Computed values

Within rev-vdW-DF2//r2SCAN+rVV10, the reaction O-H* + Zr(NMe2)4 → O-Zr(NMe2)3* + HNMe2 (first ligand exchange) on OH-functionalized amorphous SiO₂ (4.1 groups/nm²) (periodic cell with a 1.45 nm² cross section) (remark: r2SCAN+rVV10 missed its lab check on barriers; a higher saddle may lie on the way; a lower path may exist; one patch of a glass that a learned potential made; other bonds change too; the saddle covers only a later part of the step; the saddle covers only part of the step) is found to have a reverse barrier (from the adsorbed products) of 0.17 eV.